Formula; Symmetry; Theory; ΔHf [eV atom⁻¹]; lab value
Cd2GeAs4; Pnma; DFT (r2SCAN); -0.15; -
BaMgAsF; P4/nmm; DFT (r2SCAN); -2.32; -
TiNiAs; Pnma; DFT (r2SCAN); -0.83; -
Ge₂V₂O₇; C2/c; r2SCAN+U; -2.13; -
Fe₂VSe₄; C2/m; r2SCAN+rVV10; -0.56; -
Rb₂HgS₂; Pbcm; r2SCAN+rVV10; -1.00; -
Co(BF₄)F; C2/c; r2SCAN+U; -2.75; -
TeO₃ (tellurium(VI) oxide); Pnma; DFT (r2SCAN); -0.92; TeO3 (R-3c): formation enthalpy = -352 kJ/mol
CaAs₃; P-1; DFT (r2SCAN); -0.68; -
BeCdSn₂P₄; I-4; DFT (r2SCAN); -0.21; -
Na2B12H12; P21/c; DFT (r2SCAN); -0.36; -
C₁₂H₈O₁₄Sr₂; P-1; r2SCAN+rVV10; -1.18; -